| formula | space group | case | method | remark | formation energy [eV] |
|---|---|---|---|---|---|
| RhBi4 | C2/m | neutral Bi vacancy, 30-atom cell, Rh-rich | r²SCAN+rVV10 | doubtful: it includes the strain energy of another functional's geometry | 0.62 |
| RbPt2Se3 | R-3m | neutral vacant rubidium site, 24-atom cell, from the pure elements | DFT-r2SCAN | - | 3.21 |
| Sr2YAsO6 | R-3 | neutral vacant oxygen site, 30-atom cell, from the pure elements | DFT-PBEsol | - | 4.34 |
| Sn3Sb4 | P-43m | neutral Sb vacancy, 28-atom cell, Sb-rich | DFT-r2SCAN | doubtful: it includes the strain energy of another functional's geometry | 1.10 |